Compound & Symmetry & System & Theory & Calculated band gap [eV] \\
\hline
Nb$_2$ZrCr & Cmmm & - & DFT-HSE06 & 0.0 \\
LaTi$_2$Ga$_4$ & - & (100)-oriented film, thickness t ≈ 14 Å (ordered-cell indices) & DFT-HSE06 & 0.0 \\